Computed values

According to HISS, Hf<sub>5</sub>TiRh<sub>8</sub>In<sub>2</sub> [P2/m, no. 10] (+2.4% biaxial strain parallel to (100)) has a density of states N(E) averaged over approximately E<sub>F</sub> ± 0.4 eV of 0.416 states/eV per atom.

According to HSE06, PtHg<sub>4</sub>Cu<sub>3</sub> [Pmmm, no. 47] has a calculated E<sub>gap</sub> of 0.00 eV.

At the GW (G0W0@LDA) level, Al<sub>3</sub>P<sub>2</sub>As [P3m1, no. 156] shows a calculated direct band gap of 2.894 eV.

At the r²SCAN level, CdMn<sub>3</sub>Se<sub>2</sub>Te<sub>2</sub> [R3m, no. 160] (remark: not the ground state) shows a maximum local spin moment of 4.462 μB.

At the HSE06 level, Na<sub>2</sub>BrI [R-3m, no. 166] shows a calculated direct band gap of 4.347 eV and an E − E(Imma) of -4.85 meV per atom.

According to HSE06, Ba5SrTi4O14 [Amm2] (at 3 GPa) has a calculated direct band gap of 3.427 eV.

According to GGA-PBEsol, Ti<sub>3</sub>Ru<sub>4</sub> [I4/mmm, no. 139] has a formation energy from the elements of -0.24 eV atom⁻¹.

At the GGA-PBEsol level, V2Ga3Si [Fdd2] shows a density of states N(E) averaged over approximately E<sub>F</sub> ± 0.4 eV of 0.714 states/eV per atom.

At the r²SCAN level, RbKLiP [P2<sub>1</sub>/m, no. 11] shows a calculated E<sub>gap</sub> of 1.41 eV.

At the N12-SX level, C6H3I2NO3 [P-1] shows a calculated E<sub>gap</sub> of 2.62 eV.

At the LDA level, Au<sub>4</sub>AgAl [C2/m, no. 12] shows a calculated E<sub>gap</sub> of 0.00 eV.

According to HSE06, ZnAl<sub>2</sub>S<sub>2</sub>TeSe [P1, no. 1] (lattice fixed to that of ZnGa<sub>2</sub>S<sub>2</sub>TeSe) has an average nearest-neighbor distance of 2.353 Å and an average distance from the Al site to its 4 nearest neighbors of 2.389 Å.

At the mBJ level, SnCdSSe [P2/m] (-2.4% biaxial strain in the (001) plane) (remark: doubtful) shows an Im(ñ) at 589 nm of 1.633.

At the r²SCAN level, KAuCdS2 [P2/c] shows a density of 5.231 g/cm3, an average nearest-neighbor distance of 2.556 Å, a unit cell dimension a of 6.993 Å, a b-axis lattice constant of 5.407 Å, a cell length c of 7.161 Å and an angle β between the conventional lattice vectors a and c of 104.7 °.

According to GGA-PBEsol, SnSc<sub>2</sub>Se<sub>2</sub>Te<sub>2</sub> [C2, no. 5] (C2 ordered phase) has a calculated E<sub>gap</sub> of 0.42 eV.

According to r²SCAN, VRu<sub>7</sub> [P-6m2, no. 187] has a density of states N(E) averaged over approximately E<sub>F</sub> ± 0.2 eV of 0.980 states/eV per atom, an arithmetic mean of the Voigt and Reuss shear moduli of 183.9 GPa, a Young's modulus (Voigt–Reuss–Hill average) of 463.1 GPa, an elastic tensor component C<sub>11</sub> of 557.6 GPa, an elastic tensor component C<sub>12</sub> of 203.3 GPa and an elastic tensor component C<sub>13</sub> of 185.7 GPa.

According to r²SCAN, In<sub>3</sub>IrO [R-3c, no. 167] has a density of 10.36 g/cm3, an average nearest-neighbor distance of 2.439 Å, a unit cell dimension a of 6.848 Å, a cell length c of 13.09 Å and an average distance from the In site to its 2 nearest neighbors of 2.386 Å.

According to PET-OMat-S (machine-learned potential), CsPbBr<sub>3</sub> [Amm2, no. 38] (remark: doubtful) has an E − E(Pm-3m) of -13.77 meV per atom.

At the r²SCAN level, TiRhCoZn [F-43m] shows a calculated E<sub>gap</sub> of 0.00 eV.

According to r²SCAN, Sr3TiFe2O9 [P4/mmm] (-0.8% uniaxial strain along [110]) has a reflectance (589 nm) of 33.78 %, a 589 nm refractive index of 2.786, an Im(ñ) at 589 nm of 1.579, a 193 nm refractive index of 1.441 and an Im(ñ) at 193 nm of 0.775.

At the GGA-PBEsol level, Al<sub>2</sub>SSe<sub>2</sub> [Cc, no. 9] shows a static dielectric constant of 9.5.

At the GLLB-SC level, SrPbH<sub>2</sub>O<sub>2</sub>ClBr [P3m1, no. 156] (uniaxial [11-20] strain of +0.8%) shows an electron band mass of 0.61 m₀.

At the HSE06 level, HfTi<sub>3</sub>O<sub>8</sub> [Immm, no. 71] (uniaxially strained by +1.6% along [100], zero transverse strain) shows a calculated E<sub>gap</sub> of 3.50 eV.

At the MN15 level, Cd<sub>3</sub>HgS<sub>4</sub> [R3m, no. 160] (+3% biaxial strain parallel to (11-20)) shows a reflectance (589 nm) of 16.23 %, a 589 nm refractive index of 2.350, an Im(ñ) at 589 nm of 0.000, a 193 nm refractive index of 2.348 and an Im(ñ) at 193 nm of 0.855.